First-principles data

According to PBEsol+U+V, triclinic Fe3TiO6 in P1, no. 1 (element: Fe) has a mean U by linear response of 6.59 eV, a mean V to the ligands by linear response of 1.01 eV and a d share of the valence-band top by PBEsol+U+V of 29 %.
According to r2SCAN+rVV10, orthorhombic CsInCrSe3 in Cmcm, no. 63 has a net magnetic moment of 0.00 μB per atom.